Simulation summary

ZB GaAs, Ti_Ga defect, charge -1, 2 unpaired electrons by PBEsol (remark: from a small supercell, whose images affect the defect strongly) -> titanium–arsenic distance for the 4 closest arsenic neighbors 2.48 Å